With rev-vdW-DF2, we obtain for GaAsSiSe in P3m1 a formation energy from the elements of -0.28 eV atom⁻¹.

Calculations on GeSn2Se6 in C2/m, #12 with optB88-vdW (remark: doubtful: it includes the strain energy of another functional's geometry) yield a formation energy from the elements of -0.19 eV atom⁻¹.

Calculations on Mg3Zn4Se7 in R3 with PET-OMat-S (machine-learned potential) yield a formation energy from the elements of -0.93 eV atom⁻¹.

With AM05, we obtain for Ga4In3PAs6 in Cm, #8 (remark: doubtful: it includes the strain energy of another functional's geometry) a formation energy from the elements of -0.27 eV atom⁻¹.

With PET-OMAD-S+D3(BJ) (machine-learned potential), we obtain for InAl4As2Sb3 in Cm a formation energy from the elements of -0.12 eV atom⁻¹.

With MS-PBEl, we obtain for ordered YIn1.5Al1.5 in Pmmm, #47 a formation energy from the elements of -0.43 eV atom⁻¹.

Calculations on CaBi2S3O in Cm with WC (remark: doubtful: it includes the strain energy of another functional's geometry) yield a formation energy from the elements of -1.07 eV atom⁻¹.

With optB88-vdW, we obtain for AgCa2 in I4/mcm, #140 (remark: doubtful: it includes the strain energy of another functional's geometry) a formation energy from the elements of -0.29 eV atom⁻¹.

Calculations on ordered CdSe0.25Te0.75 in P4/mmm, #123 with LDA yield a formation energy from the elements of -0.28 eV atom⁻¹.

With HSE06, we obtain for Ga2InNPAs in P1, #1 a formation energy from the elements of -0.21 eV atom⁻¹.

Calculations on Sc6O in P-31m, #162 with HSE06 (remark: doubtful: it includes the strain energy of another functional's geometry) yield a formation energy from the elements of -0.87 eV atom⁻¹.

With PBEsol, we obtain for Rb4HCl3 in Pm-3m a formation energy from the elements of -1.53 eV atom⁻¹.

Calculations on In3Co2Ni in P4/mmm, #123 with r2SCAN (remark: doubtful) yield a formation energy from the elements of 0.07 eV atom⁻¹.

Calculations on CrY2N in R-3m, #166 with PBEsol yield a formation energy from the elements of -0.43 eV atom⁻¹.

With PET-OMat-S (machine-learned potential), we obtain for Pt7Ag in Fm-3m a formation energy from the elements of -0.01 eV atom⁻¹.

Calculations on CoPd2Si6 in P-3m1 with PET-OMat-S (machine-learned potential) (remark: doubtful: it relaxed to a cell whose proportions differ from the given one's by over 8%) yield a formation energy from the elements of -0.30 eV atom⁻¹.

Calculations on Cd4Zn2STe5 in P3m1 with PET-OMat-S+D3(BJ) (machine-learned potential) yield a formation energy from the elements of -0.36 eV atom⁻¹.

With LDA, we obtain for Zn2Pt4ScYSr2 in C222, #21 a formation energy from the elements of -0.85 eV atom⁻¹.

With LDA, we obtain for Sn2CdI3Br3 in Cm, #8 (remark: doubtful: it includes the strain energy of another functional's geometry) a formation energy from the elements of -0.91 eV atom⁻¹.

With r2SCAN, we obtain for Ag3In2GaO6 in C2/m a formation energy from the elements of -1.32 eV atom⁻¹.

With r2SCAN, we obtain for Cd2Mg2Cs4As3P in Fmm2, #42 a formation energy from the elements of -0.68 eV atom⁻¹.

With r²SCAN+rVV10, we obtain for SnZrHf2S8 in C2/m, #12 a formation energy from the elements of -1.51 eV atom⁻¹.

Calculations on AlLaLi2Te4 in P2/m, #10 with WC (remark: doubtful: it includes the strain energy of another functional's geometry) yield a formation energy from the elements of -0.91 eV atom⁻¹.

Calculations on Lu5C in R-3m, #166 with PET-OMAD-S (machine-learned potential) yield a formation energy from the elements of -0.14 eV atom⁻¹.